| formula | symmetry | system | functional | remark | result |
|---|---|---|---|---|---|
| tetragonal NbRu2Ti | P4/mmm, no. 123 | - | PET-OMat-S (machine-learned potential) | - | frequency of the lowest Γ-point optical mode (negative values denote imaginary frequencies) 135.2 cm-1 |
| monoclinic Au2PdPt | P2/m, no. 10 | - | EAM (force field) | - | frequency of the lowest Γ-point optical mode (negative values denote imaginary frequencies) 32.95 cm-1 |
| trigonal CdHgSTe | P3m1, no. 156 | -1.5% biaxial strain in the (0001) plane | Stillinger-Weber (force field) | - | frequency of the lowest Γ-point optical mode (negative values denote imaginary frequencies) 55.84 cm-1 |
| hexagonal O4RuW | P-6m2, no. 187 | - | PBE+D3(BJ) | - | frequency of the lowest Γ-point optical mode (negative values denote imaginary frequencies) -449.8 cm-1 |
| trigonal CdSSeZn | P3m1, no. 156 | - | MACE-MPA-0+D3(BJ) (machine-learned potential) | - | frequency of the lowest Γ-point optical mode (negative values denote imaginary frequencies) 40.64 cm-1 |
| orthorhombic B2Ru | - | +1.6% biaxial strain in the (001) plane | MACE-MPA-0 (machine-learned potential) | - | frequency of the lowest Γ-point optical mode (negative values denote imaginary frequencies) 139.2 cm-1 |
| HfS2 | - | two-dimensional structure, +0.75% biaxial strain in its plane | SevenNet-0 (machine-learned potential) | - | frequency of the lowest Γ-point optical mode (negative values denote imaginary frequencies) 145.1 cm-1 |
| Sb2Te3 | - | two-dimensional structure, +2% biaxial strain in its plane | PBE+D4 | - | frequency of the lowest Γ-point optical mode (negative values denote imaginary frequencies) 47.95 cm-1 |
| hexagonal InS | P-6m2, no. 187 | - | DFT-LDA | - | frequency of the lowest Γ-point optical mode (negative values denote imaginary frequencies) 23.79 cm-1 |
| trigonal AgAuSn2 | P-3m1, no. 164 | - | PET-OMat-S (machine-learned potential) | - | frequency of the lowest Γ-point optical mode (negative values denote imaginary frequencies) 53.09 cm-1 |
| rhombohedral AlBi2O6Sc | R-3, no. 148 | - | MACE-MPA-0 (machine-learned potential) | - | frequency of the lowest Γ-point optical mode (negative values denote imaginary frequencies) 89.40 cm-1 |
| CaCdI4 | C2/m | - | PBE+D3(BJ) | - | frequency of the lowest Γ-point optical mode (negative values denote imaginary frequencies) 38.21 cm-1 |
| orthorhombic PbSe2Sn | Pmm2, no. 25 | - | r2SCAN meta-GGA | - | frequency of the lowest Γ-point optical mode (negative values denote imaginary frequencies) -62.01 cm-1 |
| WSe3 | P4/ncc | - | GFN1-xTB (tight binding) | doubtful: it relaxed to a cell whose proportions differ from the given one's by over 8% | frequency of the lowest Γ-point optical mode (negative values denote imaginary frequencies) 18.55 cm-1 |
| hexagonal CGe2Pb | P-6m2, no. 187 | - | PET-OMAD-S (machine-learned potential) | - | frequency of the lowest Γ-point optical mode (negative values denote imaginary frequencies) 33.58 cm-1 |
| cubic Al3InP4 | P-43m, no. 215 | - | GFN1-xTB (tight binding) | - | frequency of the lowest Γ-point optical mode (negative values denote imaginary frequencies) 79.02 cm-1 |
| InAlAsSb | R3m | - | DFT (PBE) | - | frequency of the lowest Γ-point optical mode (negative values denote imaginary frequencies) 45.98 cm-1 |
| BrMoTe4 | - | two-dimensional structure | SevenNet-0 (machine-learned potential) | - | frequency of the lowest Γ-point optical mode (negative values denote imaginary frequencies) 22.44 cm-1 |
| cubic BiNiSc | F-43m, no. 216 | on the lattice of ScNiSb | DFT (PBEsol) | - | frequency of the lowest Γ-point optical mode (negative values denote imaginary frequencies) 202.0 cm-1 |
| AlCNb2 MAX phase | - | at 12 GPa | PET-MAD-S 1.6 (machine-learned potential) | - | frequency of the lowest Γ-point optical mode (negative values denote imaginary frequencies) 94.49 cm-1 |
| Cu2AgIn | F-43m | on the lattice of Li2AgIn | DFT (PBEsol) | - | frequency of the lowest Γ-point optical mode (negative values denote imaginary frequencies) 68.56 cm-1 |
| CuAu-ordered Ga2AsSb | P-4m2 | +1.2% biaxial strain in the (001) plane | DFT (PBEsol) | - | frequency of the lowest Γ-point optical mode (negative values denote imaginary frequencies) 59.49 cm-1 |
| tetragonal Hf3O8Sn | P-4m2, no. 115 | - | DFT (PBEsol) | - | frequency of the lowest Γ-point optical mode (negative values denote imaginary frequencies) -51.14 cm-1; average high-frequency dielectric constant 5.169 |
| cubic AgIn2Zn | Fm-3m, no. 225 | - | DFT (PBE) | - | frequency of the lowest Γ-point optical mode (negative values denote imaginary frequencies) 63.19 cm-1 |
| tetragonal AlCo2Nb | P4/mmm, no. 123 | - | DFT (PBE) | - | frequency of the lowest Γ-point optical mode (negative values denote imaginary frequencies) 161.9 cm-1 |
| tetragonal CGePb2 | P-4m2, no. 115 | - | r2SCAN meta-GGA | - | frequency of the lowest Γ-point optical mode (negative values denote imaginary frequencies) 46.69 cm-1 |
| cubic Ge3Si5 | P-43m, no. 215 | at 1.5 GPa | Tersoff (force field) | - | frequency of the lowest Γ-point optical mode (negative values denote imaginary frequencies) 178.8 cm-1 |
| SrZn2P2 | P-3m1 | +1.5% shear strain between [11-20] and [0001] | PET-MAD-S 1.6 (machine-learned potential) | - | frequency of the lowest Γ-point optical mode (negative values denote imaginary frequencies) 91.51 cm-1 |
| trigonal As2CaCd2 | P-3m1, no. 164 | +3% biaxial strain in the (0001) plane | WC | - | frequency of the lowest Γ-point optical mode (negative values denote imaginary frequencies) 62.20 cm-1 |
| hexagonal TeZn | P6_422, no. 181 | +2.25% biaxial strain in the (0001) plane, other dimensions held | DFT-LDA | - | frequency of the lowest Γ-point optical mode (negative values denote imaginary frequencies) 42.65 cm-1 |
| CdZn3S3Te | P3m1 | - | PET-OMAD-S (machine-learned potential) | - | frequency of the lowest Γ-point optical mode (negative values denote imaginary frequencies) 33.97 cm-1 |
| trigonal CdHg5S3Te3 | P3m1, no. 156 | - | Stillinger-Weber (force field) | - | frequency of the lowest Γ-point optical mode (negative values denote imaginary frequencies) 21.37 cm-1 |